DFT results

- BaTl$_{2}$As$_{2}$ (R$\bar{3}$m): MACE-MPA-0 (machine-learned potential) (remark: without LO-TO splitting) top optical phonon 129 cm⁻¹